Computed values

crystal & symmetry & case & functional & remark & result \\
\hline
tetragonal CoCrS2 & P-4m2, No. 115 & - & r2SCAN+rVV10 & - & magnetic moment per atom 0.00 μB per atom \\
D024 ZrPd3 & P6_3/mmc, No. 194 & - & r2SCAN & - & bulk resistivity at room temperature 15.0 micro-ohm cm \\
2H-molybdenum diselenide & P6_3/mmc, No. 194 & conduction electrons & r2SCAN + spin-orbit coupling & The undoped crystal's own electrons and holes change the coefficient by 10 μV/K or more up to 10¹⁸ per cm³ at 900 K, and the second set's often at heavier doping and lower temperature too. Those values hang on the gap, and on giving electrons and holes the same relaxation time. r2SCAN usually makes a gap too narrow. HSE06 gives these bands a gap of 1.37 eV & thermopower S with 1e+18 carriers/cm³ at 300 K -588 μV K⁻¹; thermopower S with 1e+19 carriers/cm³ at 300 K -391 μV K⁻¹; thermopower S with 1e+20 carriers/cm³ at 300 K -205 μV K⁻¹; thermopower S with 1e+21 carriers/cm³ at 300 K -80 μV K⁻¹ \\
double perovskite La2NiTiO6 & - & T = 600 K & r2SCAN+U & - & lattice thermal conductivity 2.3 W m-1 K-1; isotopically pure lattice thermal conductivity 2.3 W m-1 K-1; lattice thermal conductivity at a crystallite size of 100 nm 1.9 W m-1 K-1; lattice thermal diffusivity 0.73 mm²/s; constant-volume volumetric heat capacity ρc_v 3.20 MJ/(m³ K); heat-capacity-weighted anharmonic linewidth-to-frequency ratio in percent 6.4 \\
hexagonal LuInO3 & P6_3cm, No. 185 & - & r2SCAN & - & phonon cutoff frequency 645 cm^-1; centroid of the phonon DOS 317 cm^-1; Debye temperature from the mean phonon frequency 608 K; largest phonon DOS gap 25 cm^-1; vibrational zero-point energy 58.9 meV per atom; mass-specific isochoric heat capacity at 298 K 0.296 kJ/(kg K) \\
orthorhombic magnesium tantalate (MgTa2O6) & Pbcn, No. 60 & T = 600 K & r2SCAN & - & 100 × F_cubic/F_harmonic at classical thermal displacements 20; percent of heat-carrying phonon scattering due to four-phonon processes 6; Wigner coherence term as a percentage of total κL 20 \\
monoclinic BaCu2F6 & P2_1/m, No. 11 & - & HSE06 & - & optical dielectric constant 2.28; refractive index 1.51; birefringence 0.059; reflectance in the transparent region below the gap 0.041; high-frequency polarizability α∞ 9.44 Å³ per formula unit \\
rhombohedral BaSeF6 & R-3m, No. 166 & conduction electrons & r2SCAN + spin-orbit coupling & - & thermopower S with 1e+18 carriers/cm³ at 600 K -786 μV K⁻¹; thermopower S with 1e+19 carriers/cm³ at 600 K -587 μV K⁻¹; thermopower S with 1e+20 carriers/cm³ at 600 K -390 μV K⁻¹; thermopower S with 1e+21 carriers/cm³ at 600 K -195 μV K⁻¹ \\